With r²SCAN+U, we obtain for O6SrW2 in C2/m a density of 7.07 g/cm3 and a ΔE vs. competing phases of 80 meV atom⁻¹.